Computed values

formula & symmetry & method & net magnetic moment [μB/atom] \\
\hline
monoclinic AgAu2NpSe6 & C2/m, no. 12 & r²SCAN+rVV10 & 0.30 \\
rhombohedral CdSnAs2 & R-3m, no. 166 & r²SCAN+rVV10 & 0.00 \\
orthorhombic CuSc2O3(TeO3) & Pbcm, no. 57 & r²SCAN+rVV10 & 0.00 \\
tetragonal LaBiSnS5 & I4/mmm, no. 139 & r²SCAN+rVV10 & 0.00 \\